Simulation summary

Compound	Symmetry	Functional	Density of electronic states at εF [per eV per atom]
monoclinic Bi2In3Sn	C2/c	r2SCAN+rVV10	0.47